DFT results

| Compound | Space group | Functional | Maximum zone-center phonon frequency without the nonanalytic correction [cm⁻¹] |
|---|---|---|---|
| MgZrAs2 | P63mc | r2SCAN | 286 |
| hexagonal Y₃O₂ | P6₃/mmc | r2SCAN | 439 |